According to r2SCAN+rVV10, the Wulff shape of α-PbO2-type (Pbcn) TiO2 (with water at a chemical potential of -1.0 eV from a free molecule's energy at 0 K, built from the faces (001), (100), (110)) (remark: not checked against measurements) has an area share of the (110) faces of 72 %, an area share of the (001) faces of 28 % and an area share of the (100) faces of 0.0 %.